{"formula": "a-InGaZnO4 at a low density of 5.24 g/cm³", "case": "Zn atom (bonded to 4 O; 3.52 Å from the defect) at interstitial H (charge -1; as H on metal; nearest metals In at 1.9 Å, In at 2.1 Å, Ga at 3.1 Å, Ga at 3.1 Å and Zn at 3.4 Å)", "xc": "HSE06 on r²SCAN geometries", "remark": "such values missed their lab check; a learned potential made the glass; usually not the lowest form at this charge", "zinc-67 quadrupolar coupling C_Q [MHz]": 21.4}